PBEsol run on Ni in Fm-3m, A step (close-packed, with a square microfacet) on the (111) surface, unreconstructed, one layer high, from the vicinal (112) surface with terraces 5.7 Å wide, for the Ni atom with 9 neighbours within 2.94 Å finished: outward relaxation perpendicular to the vicinal surface relative to the bulk-terminated position = -0.04 Å, mean bond strain with respect to the bulk crystal = -1.1 %, occupied d-band center relative to the Fermi level = -1.87 eV, atomic moment μ_at = 0.70 Bohr magnetons
PBEsol run on Ir in Fm-3m, kink in the A step (close-packed, with a square microfacet) on the (111) surface, unreconstructed, from the vicinal (15 13 23) surface with kinks 12.2 Å apart and terraces 8.9 Å wide, for the Ir atom with 11 neighbours within 3.25 Å finished: outward relaxation perpendicular to the vicinal surface relative to the bulk-terminated position = 0.06 Å, mean bond strain with respect to the bulk crystal = -0.2 %, occupied d-band center relative to the Fermi level = -3.60 eV
r²SCAN run on (100)-oriented AlSb surface in F-43m, Al atom 1.74 Å below the topmost atom on the Al-terminated side of a relaxed 18.5 Å thick (1×1) slab, other side Sb-terminated, cleaved between planes 1.54 Å apart (remark: the clean faces are a reconstruction, which may need heat to form; may depend on the slab's thickness) finished: outward displacement from the ideal bulk position = 0.03 Å, magnitude of the lateral shift from the unrelaxed bulk position = 0.03 Å, Bader effective charge Q = 1.42 e, minimum Al-Sb distance = 2.687 Å
PBEsol run on W in Im-3m, [01-1] step (for a miscut toward (111)) on the (211) surface, vicinal (433), 6.4 Å terraces, step height 1 ML, no reconstruction, W site with CN = 8 for r_cut = 3.28 Å finished: outward relaxation perpendicular to the vicinal surface relative to the bulk-terminated position = -0.16 Å, mean bond strain with respect to the bulk crystal = -3.1 %, occupied d-band center relative to the Fermi level = -2.26 eV